Computed values

According to DFT (PBE), WC-type MoN (P-6m2) has an elastic constant C13 of 218.9 GPa, an elastic constant C33 of 720.9 GPa, an elastic constant C44 of 114.1 GPa, a Poisson's ratio from the Hill-averaged bulk and shear moduli of 0.293, a longitudinal wave speed c_L in a polycrystal of 7.976 km s⁻¹ and an isotropic aggregate V_S of 4.311 km s⁻¹. According to DFT (PBE), InGa2Al3P6 (P31m) has an elastic constant C13 of 34.50 GPa, an elastic constant C33 of 163.4 GPa, an elastic constant C44 of 37.20 GPa, a Poisson's ratio from the Hill-averaged bulk and shear moduli of 0.254, a Vickers hardness (empirical model) of 6.819 GPa and a longitudinal wave speed c_L in a polycrystal of 6.427 km s⁻¹. At the DFT (r2SCAN) level, BaHfZn2 (P4/mmm) shows an elastic constant C13 of 41.56 GPa, an elastic constant C33 of 100.8 GPa, an elastic constant C44 of 31.71 GPa, a Poisson's ratio from the Hill-averaged bulk and shear moduli of 0.266, a longitudinal wave speed c_L in a polycrystal of 3.523 km s⁻¹ and an isotropic aggregate V_S of 1.990 km s⁻¹. According to DFT (LDA), wurtzite aluminum phosphide (P6_3mc) has an elastic constant C13 of 47.82 GPa, an elastic constant C33 of 178.6 GPa, an elastic constant C44 of 36.92 GPa, a Poisson's ratio from the Hill-averaged bulk and shear moduli of 0.284, a Vickers hardness (empirical model) of 6.869 GPa and a longitudinal wave speed c_L in a polycrystal of 7.938 km s⁻¹. Experimentally, AlP (zincblende, F-43m) has a Knoop hardness of 500 kgf/mm², or 4.9 GPa. At the RPBE level, InGaAlP3 (P3m1) shows an elastic constant C13 of 32.85 GPa, an elastic constant C33 of 140.3 GPa and an elastic constant C44 of 35.49 GPa. At the DFT (PBEsol) level, La2PbSnO6 (R-3) shows an elastic constant C13 of 43.24 GPa, an elastic constant C33 of 116.1 GPa, an elastic constant C44 of 33.98 GPa, a Poisson's ratio from the Hill-averaged bulk and shear moduli of 0.308, a longitudinal wave speed c_L in a polycrystal of 4.502 km s⁻¹ and an isotropic aggregate V_S of 2.372 km s⁻¹. According to DFT (PBEsol), AlGaB2As4 (P-42m) has an elastic constant C13 of 62.44 GPa, an elastic constant C33 of 184.6 GPa, an elastic constant C44 of 76.35 GPa, a Poisson's ratio from the Hill-averaged bulk and shear moduli of 0.228, a Vickers hardness (empirical model) of 9.638 GPa and a longitudinal wave speed c_L in a polycrystal of 6.116 km s⁻¹. At the DFT (r2SCAN) level, bct Sn (I4/mmm) shows an elastic constant C13 of 48.44 GPa, an elastic constant C33 of 79.52 GPa, an elastic constant C44 of 6.59 GPa, a Poisson's ratio from the Hill-averaged bulk and shear moduli of 0.400, a longitudinal wave speed c_L in a polycrystal of 3.009 km s⁻¹ and an isotropic aggregate V_S of 1.228 km s⁻¹. In experiments on Sn (I41/amd), the longitudinal speed of sound is 3380 m/s, or 3.38 km/s (293 K) and the transverse speed of sound is 1.61 km/s. In experiments on Sn (tetragonal, I41/amd), the Poisson's ratio is 0.33 (298 K). According to DFT (PBEsol), TaSiC2 (P3m1) has an elastic constant C13 of 118.1 GPa, an elastic constant C33 of 393.2 GPa, an elastic constant C44 of 68.41 GPa, a direction-averaged ω_p of 3.858 eV, a free-carrier plasma energy in the ab plane of 3.753 eV and a ħω_p,c of 4.060 eV. At the DFT (PBEsol) level, Ga3P2As (P3m1) shows an elastic constant C13 of 37.26 GPa, an elastic constant C33 of 164.5 GPa and an elastic constant C44 of 44.05 GPa. At the PBEsol+D3(BJ) level, BiTeF (P63mc) shows an elastic constant C13 of 28.37 GPa, an elastic constant C33 of 56.43 GPa, an elastic constant C44 of 2.74 GPa and a Poisson's ratio from the Hill-averaged bulk and shear moduli of 0.395. At the DFT (PBEsol) level, FePtNi6 (P4/mmm) shows an elastic constant C13 of 186.4 GPa, an elastic constant C33 of 321.1 GPa, an elastic constant C44 of 137.9 GPa and a largest atomic spin magnetic moment of 2.805 μ_B. According to DFT (PBEsol), IrCuAl2 (P4/mmm) has an elastic constant C13 of 161.1 GPa, an elastic constant C33 of 265.5 GPa, an elastic constant C44 of 120.0 GPa, a Poisson's ratio from the Hill-averaged bulk and shear moduli of 0.378, a longitudinal wave speed c_L in a polycrystal of 5.115 km s⁻¹ and an isotropic aggregate V_S of 2.267 km s⁻¹. At the DFT (PBEsol) level, zirconium nitride (ZrN) (P6_3/mmc) shows an elastic constant C13 of 133.8 GPa, an elastic constant C33 of 544.6 GPa, an elastic constant C44 of 122.8 GPa, a Poisson's ratio from the Hill-averaged bulk and shear moduli of 0.252, a longitudinal wave speed c_L in a polycrystal of 8.002 km s⁻¹ and an isotropic aggregate V_S of 4.607 km s⁻¹. Measurements on ZrN (Fm-3m) find a Poisson's ratio of 0.25. At the DFT (PBEsol) level, zirconium silicon selenide (ZrSiSe) (P4/nmm) shows an elastic constant C13 of 78.40 GPa and an elastic constant C44 of 88.94 GPa. At the DFT (PBEsol) level, Mg4GeSiO8 (P3m1) shows an elastic constant C13 of 64.17 GPa, an elastic constant C33 of 333.0 GPa and an elastic constant C44 of 70.69 GPa. According to PBE+D3(BJ), SnPtS4 (P-3m1) has an elastic constant C13 of 22.86 GPa, an elastic constant C33 of 29.82 GPa, an elastic constant C44 of 16.71 GPa and a Poisson's ratio from the Hill-averaged bulk and shear moduli of 0.235. According to GFN1-xTB (tight binding), GeSi7C8 (P3m1) has an elastic constant C13 of 81.52 GPa, an elastic constant C33 of 446.4 GPa, an elastic constant C44 of 111.3 GPa, a Poisson's ratio from the Hill-averaged bulk and shear moduli of 0.229, a Vickers hardness (empirical model) of 19.93 GPa and a longitudinal wave speed c_L in a polycrystal of 10.63 km s⁻¹. According to GFN1-xTB (tight binding), ordered Ge0.1Si0.9 (R3m) has an elastic constant C13 of 45.30 GPa, an elastic constant C33 of 158.2 GPa, an elastic constant C44 of 40.41 GPa, a Poisson's ratio from the Hill-averaged bulk and shear moduli of 0.269, a Vickers hardness (empirical model) of 6.853 GPa and a longitudinal wave speed c_L in a polycrystal of 7.678 km s⁻¹. At the DFT (r2SCAN) level, NaPb (P4/mmm) shows an elastic constant C13 of 16.10 GPa, an elastic constant C33 of 43.74 GPa, an elastic constant C44 of 14.37 GPa, a Poisson's ratio from the Hill-averaged bulk and shear moduli of 0.270, a longitudinal wave speed c_L in a polycrystal of 2.669 km s⁻¹ and an isotropic aggregate V_S of 1.499 km s⁻¹. According to DFT (PBE), Ag2PbAsI (P3m1) has an elastic constant C13 of 21.40 GPa, an elastic constant C33 of 42.70 GPa, an elastic constant C44 of 9.19 GPa, a Poisson's ratio from the Hill-averaged bulk and shear moduli of 0.338, a longitudinal wave speed c_L in a polycrystal of 2.546 km s⁻¹ and an isotropic aggregate V_S of 1.258 km s⁻¹. According to GFN1-xTB (tight binding), SnSi4C5 (I-4m2) has an elastic constant C13 of 134.3 GPa, an elastic constant C33 of 298.2 GPa, an elastic constant C44 of 142.0 GPa, a Poisson's ratio from the Hill-averaged bulk and shear moduli of 0.247, a Vickers hardness (empirical model) of 18.07 GPa and a longitudinal wave speed c_L in a polycrystal of 9.264 km s⁻¹. At the AM05 level, KMgScN2 (P-4m2) shows an elastic constant C13 of 11.05 GPa, an elastic constant C33 of 72.75 GPa, an elastic constant C44 of 4.05 GPa and a Poisson's ratio from the Hill-averaged bulk and shear moduli of 0.303. According to DFT (r2SCAN), chalcopyrite LiInTe2 (I-42d) has an elastic constant C13 of 22.45 GPa, an elastic constant C33 of 38.90 GPa, an elastic constant C44 of 17.18 GPa, a Poisson's ratio from the Hill-averaged bulk and shear moduli of 0.304, a longitudinal wave speed c_L in a polycrystal of 2.987 km s⁻¹ and an isotropic aggregate V_S of 1.586 km s⁻¹.